SiF2I2 on the Si/Ti-terminated (0001) surface of Ti5Si3 / rev-vdW-DF2 (remark: the program warned about an electronic state; an adsorbate has partly split) / closest F(ads)–Ti(surf) contact 2.19 Å / shortest adsorbate-surface Si-Si bond length 2.67 Å / closest Si(ads)–Ti(surf) contact 2.71 Å / closest I(ads)–Ti(surf) contact 2.73 Å / closest I(ads)–Si(surf) contact 3.12 Å / largest F-Si bond length inside the adsorbate 1.74 Å